Computed values

With optB86b-vdW, we obtain for HfSe2 under ZrSSe (Se-Zr-S from the bottom), AbC AcB-stacked bilayer (atomic planes listed from the bottom, A/B/C for anions, layers strained to share one in-plane unit cell) (remark: not checked against measurements; sensitive to the choice of valence shells) an interlayer gap Δz between the interfacial atomic planes of 3.097 Å.
With DFT (LDA), we obtain for a bilayer of GaSe-type In2SeTe (Se-In-In-Te from the bottom) in AbbA BccB stacking (sites lettered from the bottom, anions in capitals) (remark: not checked against measurements) an interlayer gap Δz between the interfacial atomic planes of 2.934 Å, a potential step (top vacuum minus bottom vacuum) of 414.8 mV, an interlayer C-mode frequency (rigid-layer approximation) of 14.7 1/cm and an interlayer breathing mode frequency in the rigid-layer approximation of 23.8 1/cm.
Calculations on a bilayer of α-In2Se3-type Al2Te3 (fourfold side down) in AbBcA BaAcB stacking (anion positions in capital letters, lowest atomic plane first) with rev-vdW-DF2 (remark: not checked against measurements; rough, as the gap is nearly or fully closed; sensitive to the choice of valence shells) yield an interlayer gap Δz between the interfacial atomic planes of 3.439 Å.
With optB86b-vdW, we obtain for double-layer WSi2N4 with no interlayer rotation and AbBcBbA BcCaCcB stacking order (8 GPa out-of-plane compression, bottom-to-top site notation, anions capitalized) (remark: not checked against measurements) an interlayer gap Δz between the interfacial atomic planes of 2.575 Å, a potential step (top vacuum minus bottom vacuum) of 369.0 mV, an interlayer C-mode frequency (rigid-layer approximation) of 26.9 1/cm, an interlayer breathing mode frequency in the rigid-layer approximation of 52.5 1/cm and a site-averaged interlayer electrostatic potential difference φ_upper − φ_lower of 360.1 mV.
Calculations on ZrSe2 under SnSSe (Se-Sn-S from the bottom), AbC AcB-stacked bilayer (atomic planes listed from the bottom, A/B/C for anions, layers strained to share one in-plane unit cell) with rev-vdW-DF2 (remark: not checked against measurements; sensitive to the choice of valence shells) yield an interlayer gap Δz between the interfacial atomic planes of 2.993 Å.
With optB86b-vdW, we obtain for a boron phosphide layer on MoSSe (Se bottom, Mo middle, S top) in AbA Ba stacking (atomic planes listed from the bottom, A/B/C for anions, layers strained to share one in-plane unit cell) (remark: not checked against measurements; sensitive to the choice of valence shells) an interlayer gap Δz between the interfacial atomic planes of 3.423 Å.
With r²SCAN+rVV10, we obtain for an AbbA BccB-stacked parallel GaSe bilayer (anion sites in capitals, lowest plane first, at a biaxial strain of +2%) (remark: not checked against measurements) an interlayer gap Δz between the interfacial atomic planes of 3.272 Å, a potential step (top vacuum minus bottom vacuum) of -15.1 mV, an interlayer C-mode frequency (rigid-layer approximation) of 13.5 1/cm, an interlayer breathing mode frequency in the rigid-layer approximation of 24.4 1/cm, a site-averaged interlayer electrostatic potential difference φ_upper − φ_lower of -16.3 mV and a transferred electron density Δn (bottom layer → top layer) of 0.67 ×10¹² cm⁻².
Calculations on a bilayer of GaSe-type Ga2SSe (Se-Ga-Ga-S from the bottom) on PtSe2 in AbC AccA stacking (sites lettered from the bottom, anions in capitals, strained to a common lattice) with DFT (LDA) (remark: not checked against measurements) yield an interlayer gap Δz between the interfacial atomic planes of 2.933 Å, a potential step (top vacuum minus bottom vacuum) of 64.1 mV, an interlayer C-mode frequency (rigid-layer approximation) of 17.0 1/cm and an interlayer breathing mode frequency in the rigid-layer approximation of 26.5 1/cm.